Calculated properties

o-hafnium oxide in Pca2_1, #29, Ta_{Hf}–La_{Hf} center
functional: PBE0
remark: the host may rearrange around La_Hf–Ta_Hf(+2); the host may rearrange around La_Hf(+1)
complex binding energy (> 0 is attractive) for (La_{Hf}–Ta_{Hf})⁺² formed from La_{Hf}⁺¹ + Ta_{Hf}⁺¹: 0.03 eV

α-alumina, Mg_{Al}–Mg_{Al} center
functional: PBE0
remark: the host may rearrange around Mg_Al–Mg_Al(+2)
complex binding energy (> 0 is attractive) for (Mg_{Al}–Mg_{Al})⁺² formed from Mg_{Al}⁺¹ + Mg_{Al}⁺¹: -0.06 eV

B4 zinc oxide, Li_{Zn}–Cl_{O} center
functional: HSE06
remark: a level of Li_Zn(0) may be missing; Li_Zn probably holds its hole too weakly here
complex binding energy (> 0 is attractive) for p-type limit, EF = Ev: 0.77 eV
complex binding energy (> 0 is attractive) for neutral defects: 3.30 eV

monoclinic ZrO2 in P21/c, N on O's site next to Ti on Zr's site
functional: PBE0
complex binding energy (> 0 is attractive) for (N_{O}–Ti_{Zr})⁺⁴ formed from N_{O}⁺⁴ + Ti_{Zr}⁰: 0.75 eV
complex binding energy (> 0 is attractive) for (N_{O}–Ti_{Zr})⁺² formed from N_{O}⁺² + Ti_{Zr}⁰: 0.67 eV
complex binding energy (> 0 is attractive) for (N_{O}–Ti_{Zr})⁻¹ formed from N_{O}⁻¹ + Ti_{Zr}⁰: 0.12 eV
complex binding energy (> 0 is attractive) for (N_{O}–Ti_{Zr})⁻² formed from N_{O}⁻¹ + Ti_{Zr}⁻¹: -0.27 eV

alpha-quartz SiO2 in P3221, Al on Si's site next to F on O's site
functional: PBE0
complex binding energy (> 0 is attractive) for (Al_{Si}–F_{O})⁺¹ formed from Al_{Si}⁰ + F_{O}⁺¹: 0.93 eV
complex binding energy (> 0 is attractive) for (Al_{Si}–F_{O})⁰ formed from Al_{Si}⁻¹ + F_{O}⁺¹: 2.18 eV
complex binding energy (> 0 is attractive) for (Al_{Si}–F_{O})⁻² formed from Al_{Si}⁻¹ + F_{O}⁻¹: -0.91 eV

β-Si3N4 in P63/m, Ge on Si's site next to O on N's site
functional: HSE06
remark: the host may rearrange around O_N(0)
complex binding energy (> 0 is attractive) for neutral defects: 0.93 eV

InGaZnO4 in P2/m, Mg on Zn's site next to Sn on In's site, an ordered alloy
functional: HSE06
complex binding energy (> 0 is attractive) for p-type limit, EF = Ev: 0.01 eV
complex binding energy (> 0 is attractive) for EF = Ev + Eg/2: 0.01 eV
complex binding energy (> 0 is attractive) for n-type limit, EF = Ec: 0.01 eV
complex binding energy (> 0 is attractive) for neutral defects: 0.01 eV

HfZrO4 in Pc, vacancy of O next to a vacancy of Zr, an ordered alloy
functional: HSE06
remark: v_O–v_Zr(-6) may not be converged; v_Zr can rearrange into a lower defect
complex binding energy (> 0 is attractive) for n-type limit, EF = Ec: -0.49 eV

4H-SiC in P63mc, Ge on Si's site next to P on C's site
functional: HSE06
complex binding energy (> 0 is attractive) for p-type limit, EF = Ev: -0.04 eV
complex binding energy (> 0 is attractive) for EF = Ev + Eg/2: -0.04 eV
complex binding energy (> 0 is attractive) for n-type limit, EF = Ec: -0.04 eV
complex binding energy (> 0 is attractive) for neutral defects: -0.04 eV

monoclinic gallium oxide, S_{O}–Cl_{O} center
functional: HSE06
remark: Cl_O–S_O(+5) may not be converged; S_O(+4) may not be converged; the host may rearrange around S_O(+4)
complex binding energy (> 0 is attractive) for (Cl_{O}–S_{O})⁺⁵ formed from Cl_{O}⁺¹ + S_{O}⁺⁴: -0.84 eV

h-boron nitride, Be_{B}–Al_{B} center
functional: PBE0
complex binding energy (> 0 is attractive) for (Al_{B}–Be_{B})⁰ formed from Al_{B}⁰ + Be_{B}⁰: 0.61 eV
complex binding energy (> 0 is attractive) for (Al_{B}–Be_{B})⁻¹ formed from Al_{B}⁰ + Be_{B}⁻¹: 0.04 eV

cubic yttrium oxide, V_{Y}–V_{O} center
functional: HSE06
remark: the host may rearrange around v_O–v_Y(+2)
complex binding energy (> 0 is attractive) for (V_{O}–V_{Y})⁺² formed from V_{O}⁺² + V_{Y}⁰: 1.56 eV

2H-aluminum nitride, Y_{Al}–S_{N} center
functional: HSE06
complex binding energy (> 0 is attractive) for (S_{N}–Y_{Al})⁺¹ formed from S_{N}⁺¹ + Y_{Al}⁰: -0.31 eV
complex binding energy (> 0 is attractive) for (S_{N}–Y_{Al})⁰ formed from S_{N}⁰ + Y_{Al}⁰: -0.08 eV

zinc-blende gallium arsenide, Te_{As}–S_{As} center
functional: HSE06
complex binding energy (> 0 is attractive) for (S_{As}–Te_{As})⁺² formed from S_{As}⁺¹ + Te_{As}⁺¹: -0.27 eV

diamond cubic silicon, Li_{i}–Al_{Si} center
functional: r2SCAN
complex binding energy (> 0 is attractive) for (Al_{Si}–Li_{i})⁰ formed from Al_{Si}⁻¹ + Li_{i}⁺¹: 0.53 eV

HfSiO4 in I41/amd, P on Si's site next to a vacancy of Si
functional: r2SCAN
remark: P_Si–v_Si(-5) has rearranged away from the named sites; P_Si–v_Si(-5) may not be converged; P_Si–v_Si can rearrange into a lower defect; v_Si(-4) may not be converged; v_Si can rearrange into a lower defect
complex binding energy (> 0 is attractive) for (P_{Si}–V_{Si})⁻⁵ formed from P_{Si}⁻¹ + V_{Si}⁻⁴: -0.64 eV

wurtzite gallium nitride, Mg_{Ga}–C_{Ga} center
functional: r2SCAN
complex binding energy (> 0 is attractive) for (C_{Ga}–Mg_{Ga})⁺¹ formed from C_{Ga}⁺² + Mg_{Ga}⁻¹: 1.40 eV
complex binding energy (> 0 is attractive) for (C_{Ga}–Mg_{Ga})⁰ formed from C_{Ga}⁺¹ + Mg_{Ga}⁻¹: 0.71 eV